Simulation summary

crystal	system	method	remark	result
conversion of adsorbed Ru(CH3) and adsorbed oxygen into adsorbed Ru(CH2) and adsorbed OH on Ru(0001)	-	r2SCAN+rVV10//rev-vdW-DF2	the same calculation in rev-vdW-DF2 missed its lab check	reaction barrier referenced to the separately adsorbed reactants 1.50 eV
reaction RuCl4* + Si* → RuCl3* + SiCl* on Ru/Si-terminated CsCl-type RuSi(110)	-	r2SCAN+rVV10//rev-vdW-DF2	the same calculation in rev-vdW-DF2 missed its lab check; the barrier may be too low, as DFT didn't follow the whole path	reaction barrier referenced to the separately adsorbed reactants 0.46 eV
step CH3OH* + Br* → CH3O* + HBr* on Mo(110) with a preadsorbed Br coverage of 5.3 nm⁻²	1.12 nm² cell	r2SCAN+rVV10//rev-vdW-DF2	the same calculation in rev-vdW-DF2 missed its lab check on clean surfaces' barriers; the layer rearranges into a higher form than its reference, and a lower one may exist	reaction barrier referenced to the separately adsorbed reactants 1.45 eV; reverse barrier height, E_b,rev, from products at infinite separation on the surface 0.59 eV
reaction Ti(N(CH3)2)N* + H* → TiN* + HN(CH3)2* on N/Ti-terminated TiN(100)	-	r2SCAN+rVV10//rev-vdW-DF2	the same calculation in rev-vdW-DF2 missed its lab check; the saddle is only one stage's, and another may be higher; DFT didn't follow the whole path	reaction barrier referenced to the separately adsorbed reactants 1.27 eV
PtF6_ads + H_ads → PtF5_ads + HF_ads over PtSi(011) with Si termination (cell axes b < a < c)	-	r2SCAN+rVV10//rev-vdW-DF2	the same calculation in rev-vdW-DF2 missed its lab check; the path may rise further; only an estimate, as no saddle converged; further bonds break past the saddle	reaction barrier referenced to the separately adsorbed reactants 1.26 eV
reaction Pt(acac)* + H* → Pt* + Hacac* on Pt(111)	Hacac: acetylacetone (enol), acac: acetylacetonate	rev-vdW-DF2	this method missed its lab check; the saddle is only one stage's, and another may be higher; DFT didn't follow the whole path	reaction barrier referenced to the separately adsorbed reactants 0.62 eV
the reaction CH3N(CH2)CH2CN(CH3)CH3* + O* → CH3N(CH)CH2CN(CH3)CH3* + OH* on Ni(111)	-	r2SCAN+rVV10//rev-vdW-DF2	the same calculation in rev-vdW-DF2 missed its lab check	reaction barrier referenced to the separately adsorbed reactants 1.28 eV
reaction Rh(MeCp)* + O* → Rh* + cyclo[C(CH3)(O)CHCHCHCH]* on Rh(111)	-	rev-vdW-DF2	this method missed its lab check; the saddle is only one stage's, and another may be higher; a much lower path may exist; DFT didn't follow the whole path	reaction barrier referenced to the separately adsorbed reactants 2.06 eV
reaction Ir(hfac)(CO)2* + O* → Ir(hfac)(CO)* + CO2* on Ir(111)	hfac: hexafluoroacetylacetonate	RPBE//rev-vdW-DF2	-	reaction barrier referenced to the separately adsorbed reactants 1.55 eV
conversion of adsorbed CH2CH and adsorbed oxygen into adsorbed CH2C and adsorbed OH on Co(0001)	-	RPBE//rev-vdW-DF2	-	reaction barrier referenced to the separately adsorbed reactants 1.02 eV
surface reaction AlH(CH3)2(ads) + RuCl4(ads) → AlH(CH3)2Cl(ads) + RuCl3(ads) on Al-terminated RuAl(100)	-	optB88-vdW//rev-vdW-DF2	the same calculation in rev-vdW-DF2 missed its lab check	reaction barrier referenced to the separately adsorbed reactants 0.46 eV
the reaction TiHCl3* + H* → TiCl3* + H2* on Al-terminated Al3Ti(110)	-	rev-vdW-DF2	this method missed its lab check; the saddle is only one stage's, and another may be higher; DFT didn't follow the whole path	reaction barrier referenced to the separately adsorbed reactants 0.91 eV
the reaction Al(N(CH3)2)* + H* → Al* + HN(CH3)2* on Al/Rh-terminated RhAl(110)	-	RPBE//rev-vdW-DF2	the saddle is only one stage's, and another may be higher; DFT didn't follow the whole path	reaction barrier referenced to the separately adsorbed reactants 1.52 eV
the reaction TaI5* + SiCl3* → TaI4* + SiCl3I* on Si-terminated TaSi2(10-12)	-	r2SCAN+rVV10//rev-vdW-DF2	the same calculation in rev-vdW-DF2 missed its lab check; the barrier may be far too high, as the path may not begin at the reactant's lowest pose; only an estimate, as no saddle converged; further bonds break past the saddle	reaction barrier referenced to the separately adsorbed reactants 0.96 eV
reaction between surface-bound NH and O that leaves OH and N adsorbed on an IrSi(011) surface terminated by silicon (axis lengths b < a < c)	-	optB88-vdW//rev-vdW-DF2	the same calculation in rev-vdW-DF2 missed its lab check	reaction barrier referenced to the separately adsorbed reactants 0.17 eV
reaction TiF4* + SiCl3* → TiF3* + SiCl3F* on Si-terminated C49-TiSi2(021) (axes a < c < b)	-	optB88-vdW//rev-vdW-DF2	the same calculation in rev-vdW-DF2 missed its lab check; the saddle is only one stage's, and another may be higher; DFT didn't follow the whole path	reaction barrier referenced to the separately adsorbed reactants 0.67 eV
conversion of adsorbed CH2CH and adsorbed oxygen into adsorbed C2H2 and adsorbed OH on W(110)	-	rev-vdW-DF2	this method missed its lab check; a lower path, on which other bonds change too, may exist	reaction barrier referenced to the separately adsorbed reactants 1.37 eV
surface reaction SiCl* + H* → HCl* + Si* on the Si-terminated tetragonal WSi2(112) surface	-	optB88-vdW//rev-vdW-DF2	the same calculation in rev-vdW-DF2 missed its lab check	reaction barrier referenced to the separately adsorbed reactants 1.62 eV
the reaction Ti(N(CH3)2)3(Cp)* + H* → Ti(N(CH3)2)2(Cp)* + HN(CH3)2* on Al-terminated γ-TiAl(110)	-	rev-vdW-DF2	this method missed its lab check; only an estimate, as no saddle converged	reaction barrier referenced to the separately adsorbed reactants 1.24 eV